{"formula": "hydroxylated monoclinic ZrO2(-111), with 4.5 bridging OH per nm²", "case": "surface O atom (bonded to 3 Zr, and to Mo of the adsorbate; 0.8 Å below the adsorbate-free surface's top heavy atom) beside intact adsorbed MoO2Cl2, coverage 0.75 per nm²", "xc": "r2SCAN+rVV10", "remark": "a bond of the surface opens", "shortest bond length O-Zr [Å]": 2.24, "longest bond length O-Zr [Å]": 2.49, "bond length O-Mo (to the adsorbate) [Å]": 2.00}